Within r2SCAN, TlSO3Cl (R-3m) is found to have an in-plane electron effective mass m*_ab of 3.4 mₑ and an electron m* (∥ c) of 0.69 mₑ.